DFT results

o-hafnium dioxide (Pca21), diffusion of interstitial molybdenum, path: the lowest for long-range travel along one line, charge +2 / DFT-HSE06 (remark: a change of spin could lower the barrier; not checked against measurements) / migration barrier 3.22 eV